1. trigonal Mo3Co4Sn2 [P-3m1, trigonal], +2.25% [1-100]/[0001] shear strain: PBEsol+DMFT largest local d moment surviving at long times in the paramagnet 0.886 Bohr magnetons, largest instantaneous d-electron local moment 1.831 Bohr magnetons, mass enhancement m*/m 2.083